According to r2SCAN on r2SCAN+rVV10 geometries, a Cl atom (bonded to Al of the surface) of reacted GeCl4 (split into Cl3Ge (on Al and O) and Cl (on Al)) on pristine α-Al2O3(0001) (coverage = 0.73/nm2) (remark: other products may be lower) has a ground-state QTAIM charge of Cl of -0.84 e, a Bader atomic charge q(Cl) in the core-hole final state, hole charge counted of 0.02 e and a gain in QTAIM electron population of the adsorbate due to the core hole (exaggerates the charge transfer) of 0.14.
According to rev-vdW-DF2, the atomic N adsorbate on the W(110) slab (N coverage 5.3 atoms/nm² (3 per cell), most weakly bound adatom at its most stable site, the rest staying adsorbed) has a lowest of the three vibrational frequencies of N (host atoms fixed) of 85 1/cm, an intermediate frequency among the three frozen-host vibrational modes of the nitrogen atom of 567 1/cm and a highest of the three N normal-mode frequencies in a rigid host of 567 1/cm.
At the LAK on r2SCAN geometries level, a Zn atom (bonded to 3 O; to 4 O without the defect; 2.49 Å from the defect) at an O vacancy (charge 0; the missing O was bonded to 4 Zn; nearest metals Zn at 1.4 Å, Zn at 1.7 Å, Zn at 2.1 Å, Zn at 2.5 Å and Zn at 3.6 Å) in a-InZnO (In:Zn = 1:5) (remark: such values missed their lab check; a learned potential made the glass) shows a ⁶⁷Zn quadrupole coupling constant (C_Q) of 47.6 MHz.
According to optB88-vdW//rev-vdW-DF2, the reaction 3 Mo(C6H6)2(g) + 1/2 Si2H6(g) → Mo3Si(s) + 6 C6H6(g) + 3/2 H2(g) (remark: this method missed its lab check, putting depositions too far uphill) has a ΔE_elec of reaction of -6.05 eV, a free energy of reaction, ΔGr, at 200 °C and a partial pressure of 1 bar for each gas of -8.84 eV, a free energy of reaction, ΔGr, at 300 °C and a partial pressure of 1 bar for each gas of -9.42 eV and a free energy of reaction, ΔGr, at 400 °C and a partial pressure of 1 bar for each gas of -9.99 eV.
At the DFT-r2SCAN level, an unsupported nanowire of diameter 0.86 nm with its axis along [010], made of PtSi (Pnma) (14 atoms per unit cell, composition Pt7Si7, T = 300 K, transport along the wire axis, projected onto atomic spheres) (remark: partly reconstructed from the ideal cut) shows a proportion of the total ballistic conductance G_bal on atoms with reduced coordination of 87.0 %.
According to RPBE on rescaled rev-vdW-DF2 geometries, substitutional O at the Ni site 0.3 Å below the Ni/Si-terminated NiSi(111) surface (cell edges b₀ < a₀ < c₀, O sits off the site in the optimized structure) (remark: the same calculation in rev-vdW-DF2 missed its lab check on pure metals; reference state: a whole plane shifted sideways, so it may depend on the slab's size) has an impurity segregation energy, E(this site) − E(same site type 4.0 Å deep) of -1.94 eV.
At the r2SCAN+rVV10 with HSE06 band edges level, a substitutional tungsten impurity at the cadmium site in cadmoselite (CdSe) (under the most favourable growth conditions for the dopant, Δμ_W = 0 eV and Δμ_Cd = -0.53 eV relative to the elemental phases) (remark: an unsure finite-size correction; not checked against measurements) shows a defect formation energy of the +4 charge state for EF at the valence band edge of 1.19 eV and a defect formation energy of the +3 charge state for EF at the valence band edge of 0.95 eV.
According to DFT-r2SCAN, oxygen at an interstitial site in cubic GaAs (at the lowest point of the migration energy curve) (remark: this method missed its lab check) has a minimum principal component of the elastic dipole tensor for q = 0 (positive = expansive) of 2.4 eV, an intermediate eigenvalue of the elastic dipole tensor in charge state 0 (positive for lattice expansion) of 2.7 eV and a largest principal value of the elastic dipole tensor in charge state 0 (positive for lattice expansion) of 12.9 eV.
At the DFT-r2SCAN level, an O atom (bonded to 4 Zn; 3.54 Å from the defect) at an O vacancy (charge +2; the missing O was bonded to 2 In and 2 Zn; nearest metals Zn at 1.9 Å, In at 2.2 Å, In at 2.3 Å, Zn at 2.5 Å and In at 3.6 Å) in amorphous oxide with a metal composition of In:Ga:Zn = 3:1:2 (remark: not checked against measurements; a learned potential made the glass; without the cell's charged background, about 0.2 eV higher per unit of positive charge; with the core hole its sign may differ) shows an O 1s BE shift (initial state only) vs. mean O BE of the defect-free film of 0.26 eV and a ΔEB(O 1s, initial state) with respect to the same site in the defect-free cell of -0.17 eV.
At the HSE06 on r2SCAN geometries level, an In atom (neighbours O at 2.07, 2.11, 2.13, 2.16 and 2.20 Å; nearest metal Zn at 2.97 Å; 4.69 Å from the defect) at an O vacancy (charge +1; the missing O was bonded to 2 Ga and 1 Zn; nearest metals Zn at 1.8 Å, Ga at 1.8 Å, Ga at 2.9 Å, Ga at 3.2 Å and Ga at 3.2 Å) in amorphous In-Ga-Zn oxide (In:Ga:Zn = 1:2:1) (remark: not checked against measurements; a learned potential made the glass; this method's Ga and In couplings were 30 to 70% too small in two measured radicals; the isotropic part lacks core polarization; this form is never the stable one in HSE06) shows a ¹¹⁵In isotropic hyperfine coupling constant of 52.4 MHz, a ¹¹⁵In hyperfine coupling tensor principal component (smallest in magnitude) of 49.3 MHz, a ¹¹⁵In hyperfine coupling tensor principal component (intermediate in magnitude) of 49.6 MHz and a ¹¹⁵In hyperfine coupling tensor principal component (largest in magnitude) of 58.3 MHz.
According to DFT-HSE06, a pair made of a vacancy on the silicon sublattice and a substitutional chlorine impurity at the carbon site in 4H-SiC (4H polytype, charge 0, spin 1/2, on the hexagonal site of C and the quasi-cubic site of Si, about C1 symmetry, nucleus: Si with 4 C at 1.84 to 1.90 Å, 1.84 Å from the atom with the most spin, the lower in isotropic coupling's size of 2 such) (remark: the isotropic part lacks core polarization) has a smallest-magnitude principal value of the ²⁹Si hyperfine tensor of 26.3 MHz, a ²⁹Si principal hyperfine coupling constant (intermediate in magnitude) of 28.9 MHz and a ²⁹Si principal hyperfine coupling constant of largest magnitude of 31.2 MHz.
According to r2SCAN with half a core hole, an O atom (neighbours Zn at 2.06 Å (which has 4 O), In at 2.11 Å (5 O), In at 2.15 Å (5 O), In at 2.24 Å (6 O); 2.32 Å from the defect) at an O vacancy (charge +2; the missing O was bonded to 2 In, 1 Ga and 1 Zn; nearest metals In at 2.3 Å, In at 2.3 Å, Zn at 2.5 Å, Ga at 2.9 Å and Ga at 3.2 Å) in InGaZnO4 in the amorphous phase (broadening = 1 eV, energy calibrated to expt. ZnO peak) (remark: such values missed their lab check; a learned potential made the glass) has an O K-edge onset energy (σ = 0.25 Mb) of 531.68 eV, an intensity-weighted mean energy of the O K-edge absorption (528–548 eV) of 538.25 eV, an O K-edge XANES peak energy (peak 1 of 3) of 534.5 eV, an O K-edge photoabsorption peak location (no. 2 of 3) of 537.7 eV and an O K-edge XANES peak position (peak 3 of 3) of 539.3 eV.
At the r2SCAN+rVV10 level, the reaction O-H* + Ru(tmm)(CO)3 → O-Ru(CO)3(tmm·H)* (Ru(tmm)(CO)3 = tricarbonyl(trimethylenemethane)ruthenium) at a full inhibitor layer of tris(dimethylamino)(methyl)silane (bound by SiMe(NMe2)3 + H* → SiC5H15N2* + C2H7N; 0.7 per nm²) on model SiOCH: methylated a-SiO2, 2.8 Si-CH3 nm⁻², 1.4 OH nm⁻² (supercell area of 1.45 nm²) (remark: one patch of a glass that a learned potential made; the slab may have a lower form) shows a reacting H-C distance at the transition state of 1.52 Å, a reacting Ru-O distance at the transition state of 2.22 Å, a reacting O-H distance at the transition state of 1.13 Å and a reacting Ru-C distance at the transition state of 3.33 Å.
At the PBE0-D3(BJ)//ωB97X-D3(BJ) level, the gas-phase dissociative electron attachment e⁻ + GeCl3(OPh) → GeCl3⁻ + OPh (remark: not checked against measurements) shows a thermochemical reaction threshold ΔE(0 K) of -1.07 eV.
According to ωB97M-V//ωB97X-D3(BJ), the gas-phase dissociation TiCpCl → TiCp + Cl (remark: not checked against measurements; a ground state's spin is unsure) has a ΔE_diss(0 K) of 5.54 eV.
According to harmonic transition-state theory on r2SCAN+rVV10//rev-vdW-DF2, the reaction CF3C(O)2CHC(CF3)O* → hfac* + O* on Ir(111) (hfac: hexafluoroacetylacetonate) (remark: the same calculation in rev-vdW-DF2 missed its lab check on barriers) has a lg(k_fwd/s⁻¹) at 200 °C of 5.6, a lg(k_fwd/s⁻¹) at 300 °C of 6.9, a lg(k_fwd/s⁻¹) at 400 °C of 7.8 and a log₁₀(k_−1/s⁻¹), reverse step, per site with θ = 1 for each reacting adsorbate, T = 300 °C of 4.1.